Compound, Space group, System, Method, Remark, Energy relative to the fluorite phase [meV/atom]
Ni2In-type CaF2, "P6_3/mmc, #194", -, DFT-PBEsol, -, 194.3
cubic SrF2, -, started as Pnma, DFT-r2SCAN, doubtful: a label or description may not fit the structure that was computed, 0.000
hexagonal BaF2, -, -, LAK, doubtful: it includes the strain energy of another functional's geometry, 92.05